First-principles data

PBE predicts that InAgAu3 (P3m1, no. 156) (remark: doubtful) has a near-Fermi-level density of states (DOS, window half-width ≈ 0.4 eV) of 0.384 states/eV per atom.
PBEsol gives Cl substituting for Te in Cd3HgTe4 (P-43m) (1 in 16) an energy of substitution of 0.1 eV.
PBEsol gives the (100) face of Si3GeSn2 (I-4m2, no. 119) (4.1 Å film with H-terminated surfaces) an E_vac − E_CBM of 3.5 eV.
r2SCAN gives the (11-20) surface of CoCu (P-6m2) (8.7 Å film) (remark: doubtful: it includes the strain energy of another functional's geometry) an E_surf of 2.2 J/m2.
WC gives L12 TiZn3 (Pm-3m) a near-Fermi-level density of states (DOS, window half-width ≈ 0.2 eV) of 0.777 states/eV per atom and a Fermi-surface average of vF of 3.577 10⁵ m/s.
vdW-DF-cx predicts that the neutral N self-interstitial in theta-TaN (supercell of 36 atoms, under nitrogen-rich conditions) (remark: doubtful: it includes the strain energy of another functional's geometry) has a defect formation energy of 3.8 eV.
PBE predicts that the (010) surface of GeSiO4 (P21212) (4.7 Å film) has an E_vac − E_CBM of 4.1 eV.
PBE gives Ga2PAs (C2/m, no. 12) a volume of 22 Å³/atom.
rSCAN gives a neutral Nb-on-Al antisite defect (site 5 of 6) in Al12NbTa2Ti (Pmmm, no. 47) (32-atom simulation cell, with respect to the elemental phases) (remark: doubtful: it includes the strain energy of another functional's geometry) a defect formation energy of 0.9 eV.
r2SCAN gives Te substituting for Sb in ZnSnSb2 (I-42d) (1 in 16) a ⟨dNN⟩ (dopant site, 4-fold coordination) of 2.845 Å and a ΔV_atom/V_atom of 1.299 %.
rSCAN gives the (110) surface of zinc-blende GaP (F-43m) (17.3 Å film) a calculated minimum vertical band gap of 2.014 eV. Experiment gives bulk GaP (zincblende, F-43m) a smallest direct gap of 2.78 eV (300 K).
BLYP gives the (11-20) face of BiNbLi2O6 (R-3, no. 148) (10.4 Å thick film) a VBM depth below vacuum of 6.9 eV.
PBEsol predicts that Nb at the Ti position in TiSi2O6 (C222, no. 21) (1 in every 4 substituted) has a M_tot per cell of 1 μB.
PBE0 predicts that S at the I position in AgO4I (I-42m, no. 121) (1 in every 4 substituted) (remark: doubtful) has a M_tot per cell of 0.000 μB and a maximum local spin moment of 0.000 μB.
LDA predicts that a neutral vacancy on the P sublattice (next to 1 Ga and 3 In) in Ga2InP3 (P3m1, no. 156) (periodic cell with 24 atoms) (remark: doubtful: the moment doesn't fit the electron count, so bands are partly filled on this k-mesh) has a M_tot per cell of 0.712 μB and a maximum local spin moment of 0.151 μB.
LDA predicts that the (0001) surface of trigonal Te (P3121) (4.0 Å film) has a mean NN distance of 2.593 Å, a vertical distance between the film's topmost and bottommost nuclei of 1.576 Å and a shortest interatomic distance d_min of 2.593 Å.